## initially bare ZrN(100), after adsorbing 14.3 Br per nm², 0.84 nm² cell
r²SCAN+rVV10 results
remark: a rebuilt layer, which a real surface needn't reach; from a provisional projection; its electronic state is in doubt
mean ICOHP per Br–Zr bond, added Br with 2 Zr neighbours: -2.69 eV
⟨ICOBI⟩(Br–Zr), added Br, CN_Zr = 2: 0.50